Simulation summary

ordered PtGeTe₀.₅Se₀.₅ [P2₁], +2% axial strain in the [010] direction
functional: PET-OMAD-S (machine-learned potential)
strain energy: 4.276 meV per atom
applied uniaxial stress (σ > 0 for tension): 3.535 GPa

GaCoF6 [R-3], -1.5% uniaxial strain along [0001]
functional: CHGNet 0.3.0 (machine-learned potential)
strain energy: 0.354 meV per atom
applied uniaxial stress (σ > 0 for tension): -0.638 GPa

PbSeSnTe [Pmm2], -1.5% axial strain in the [100] direction
functional: r2SCAN
strain energy: 1.065 meV per atom
applied uniaxial stress (σ > 0 for tension): -0.733 GPa

Ca₂GeS₄ [P2₁/m], uniaxial ε_[001] = +2.4%, ε_⊥ = 0
functional: r2SCAN
strain energy: 3.057 meV per atom
applied uniaxial stress (σ > 0 for tension): 1.909 GPa

Ruddlesden-Popper Ba₂O₄Sn [I4/mmm], shear strain of +4.5% between the [110] and [001] directions
functional: rigid-ion Morse (force field)
strain energy: 3.190 meV per atom
shearing stress (τ): 1.403 GPa

ordered Al₀.₅Ga₁.₅O₃ [R3], biaxially strained by +2% in the (0001) plane
functional: GFN1-xTB (tight binding)
strain energy: 7.507 meV per atom
average in-plane normal stress (+ tensile, − compressive): 5.668 GPa

ordered Ge₀.₅Si₀.₅O₂ [Fdd2], -1.5% axial strain in the [001] direction
functional: SevenNet-l3i5+D3(BJ) (machine-learned potential)
strain energy: 0.649 meV per atom
applied uniaxial stress (σ > 0 for tension): -0.893 GPa

Mo₃S₇SnTe [P3m1], shear strain of +3% between the [11̄00] and [0001] directions
functional: PET-OMat-S+D3(BJ) (machine-learned potential)
strain energy: 0.679 meV per atom
shearing stress (τ): 0.379 GPa

Nb₂Ta₅ [I4/mmm], biaxially strained by -4.5% in the (001) plane
functional: PBEsol
strain energy: 66.53 meV per atom
average in-plane normal stress (+ tensile, − compressive): -13.51 GPa

Al₂BaO₄ [P6₃22], biaxially strained by +2.4% in the (0001) plane, cell otherwise fixed
functional: r2SCAN
strain energy: 10.17 meV per atom
average in-plane normal stress (+ tensile, − compressive): 4.712 GPa

GaAl6NAs6 [Cm], -1.2% uniaxial strain along [100]
functional: MACE-MPA-0 (machine-learned potential)
strain energy: 0.522 meV per atom
applied uniaxial stress (σ > 0 for tension): -0.646 GPa

D019 Co₃W, biaxially strained by +1.6% in the (101̄0) plane, cell otherwise fixed
functional: PET-OMat-S (machine-learned potential)
strain energy: 10.53 meV per atom
average in-plane normal stress (+ tensile, − compressive): 8.807 GPa

Al₄Ba [I4/mmm], biaxially strained by +0.75% in the (001) plane
functional: PET-OMAD-S (machine-learned potential)
strain energy: 0.765 meV per atom
average in-plane normal stress (+ tensile, − compressive): 0.737 GPa

hexagonal close-packed Al, shear strain of +5.4% between the [0001] and [112̄0] directions
functional: MEAM (force field)
strain energy: 4.065 meV per atom
shearing stress (τ): 1.439 GPa

ordered Ga₀.₅Al₀.₅Te₀.₃₇₅Se₀.₁₂₅S₀.₅ [P3m1], uniaxial ε_[112̄0] = -4.5%, ε_⊥ = 0
functional: rev-vdW-DF2
strain energy: 16.39 meV per atom
applied uniaxial stress (σ > 0 for tension): -4.697 GPa

Al₈Au [I4/mmm], biaxially strained by +0.75% in the (100) plane
functional: MACE-MPA-0 (machine-learned potential)
strain energy: 0.481 meV per atom
average in-plane normal stress (+ tensile, − compressive): 0.646 GPa

In2Ga3P5 [Imm2], +1.6% biaxial strain in the (100) plane
functional: MACE-MPA-0 (machine-learned potential)
strain energy: 5.317 meV per atom
average in-plane normal stress (+ tensile, − compressive): 2.263 GPa

As₃Ga₇N₃Sb [Imm2], +1% axial strain in the [100] direction
functional: r2SCAN
strain energy: 0.896 meV per atom
applied uniaxial stress (σ > 0 for tension): 1.535 GPa

InN₂PbTi₄ [P6̄m2], biaxially strained by -3.6% in the (0001) plane, cell otherwise fixed
functional: MACE-MPA-0 (machine-learned potential)
strain energy: 42.79 meV per atom
average in-plane normal stress (+ tensile, − compressive): -13.72 GPa

C₄CaO₄ [I4₁/amd], -0.8% axial strain in the [100] direction
functional: r2SCAN
strain energy: 0.449 meV per atom
applied uniaxial stress (σ > 0 for tension): -1.026 GPa

Ag3Zn6Ga2BO12 [I222], +1.5% biaxial strain in the (010) plane
functional: CHGNet 0.3.0 (machine-learned potential)
strain energy: 1.576 meV per atom
average in-plane normal stress (+ tensile, − compressive): 1.387 GPa

Ag₂CeK₂S₄ [C2/m], -1.5% axial strain in the [001] direction
functional: PBEsol
strain energy: 0.969 meV per atom
applied uniaxial stress (σ > 0 for tension): -0.714 GPa

CuMnO₂ [P1̄], uniaxial ε_[100] = +2%, ε_⊥ = 0
functional: HSE06
remark: doubtful: two programs disagree under PBEsol
strain energy: 3.617 meV per atom

Hf₂P₄Pd₄Ti [Pm], -2.25% axial strain in the [001] direction
functional: PET-OMat-S (machine-learned potential)
strain energy: 4.701 meV per atom
applied uniaxial stress (σ > 0 for tension): -4.163 GPa